Computed values

formula & system & method & remark & result \\
\hline
Si0.5Ge0.5(100), with OH on each dimer's Si and H on its Ge, on alternate sides of the row & reaction O-H* + Ru(EtCp)2 → O-Ru(EtCp)* + EtCpH (Ru(EtCp)2 = bis(ethylcyclopentadienyl)ruthenium) at a full inhibitor layer of (dimethylamino)trimethylsilane (bound by SiMe3(NMe2) + H* → SiC3H9* + C2H7N; 3.3 per nm²), less one molecule per cell,, 1.22 nm² cell, gas at 10 Pa & transition-state theory on HSE06-D3(BJ)//r²SCAN+rVV10 & not checked against measurements; one random arrangement of the alloy; with estimated vibrations & Arrhenius activation energy of the reaction from the adsorbed state (250 °C) 2.55 eV; log10 of the rate constant of the reaction from the adsorbed state in s⁻¹ (250 °C) -12.2; log10 of the reverse rate constant in s⁻¹ (250 °C) 12.4; log10 of the reaction probability per collision (250 °C) -22.0 \\
amorphous SiO2 surface bearing 4.1 OH groups per nm² & reaction [C2H3O2]* + RuCpEt(CO)2 → [C2H3O2]Ru(C5H5)Et(CO)* + CO (RuCpEt(CO)2 = dicarbonyl(cyclopentadienyl)(ethyl)ruthenium) at a full inhibitor layer of acetic acid (bound by AcOH + OH* → C2H3O2* + H2O; 3.4 per nm²), less one molecule per cell,, 1.45 nm² cell, gas at 10 Pa & transition-state theory on optB88-vdW//r²SCAN+rVV10 & not checked against measurements; an unconfirmed saddle; one patch of a glass that a learned potential made; the slab has a lower form; with estimated vibrations & log10 of the rate constant of the reaction from the adsorbed state in s⁻¹ (250 °C) -9.2 \\